Calculated properties

compound & space group & case & functional & remark & result & expt. \\
\hline
ordered PbHf0.5Zr0.5O3 & No. 99 & 2/2 superlattice & SevenNet-l3i5+D3(BJ) (machine-learned potential) & - & energy of formation -2.55 eV/atom & - \\
MoSSe & - & sheet, two layers, parallel, S over a hollow & PBE+D3(BJ) & doubtful & electron affinity 3.59 eV & - \\
PdAgLiO2 & No. 44 & - & LDA & - & mean electron mass 0.73 m_e & - \\
InLi2Sb & No. 123 & - & PBE+D3 & - & density of states within about 0.4 eV of the Fermi level 0.297 states/eV per atom & - \\
cubic perovskite LaScO3 & Pm-3m & - & SevenNet-0 (machine-learned potential) & - & energy of formation -3.38 eV/atom & - \\
GaSe (gallium selenide) & - & freestanding sheet, bilayer, one layer rotated by 180°, Se directly above Se & LAK & - & electron affinity 3.31 eV & - \\
epsilon-TiH2 & I4/mmm & - & TPSS & - & density of states within about 0.4 eV of the Fermi level 0.373 states/eV per atom & - \\
BiSbSTe2 & - & sheet, two layers, parallel, Te over Sb & r2SCAN+D3(BJ) & - & binding energy of the two layers 0.295 J/m² & - \\
Ba2TeSe & P4/nmm & 4 + 4 superlattice & PBEsol & doubtful & mean electron mass 0.35 m_e & - \\
ordered VTa0.5Nb0.5O4 & No. 115 & 2/2 superlattice & CHGNet 0.3.0 (machine-learned potential) & - & volume 12.8 Å³/atom & - \\
ordered AlSb0.5As0.5 & No. 115 & 3/3 superlattice & PBE & - & volume 26.8 Å³/atom & - \\
BP (boron phosphide) & - & freestanding sheet, bilayer, one layer rotated by 180°, B directly above B & HSE06 & - & theoretical band gap 0.86 eV & - \\
WNbCN & No. 25 & - & LDA & - & density of states within about 0.4 eV of the Fermi level 0.159 states/eV per atom & - \\
GeSb2Te4 (GST124) & - & freestanding sheet, two monolayers in the same orientation, tellurium above antimony & TPSS & doubtful & work function 4.13 eV & - \\
ZrS2 & P-3m1 & - & PBE+D3(BJ) & - & lattice constant a 3.634 Å; lattice constant c 5.717 Å; density 3.946 g/cm³; mean distance to the nearest neighbour 2.557 Å; mean distance from Zr to its 6 nearest neighbours 2.557 Å & a = 3.662 Å (hexagonal), density 3.82 g/cm³ (pycnometry) \\
ordered HfSi0.5Ge0.5O4 & No. 65 & 1/1 superlattice & PBEsol & - & mean distance from Ge to its 6 nearest neighbours 1.939 Å & - \\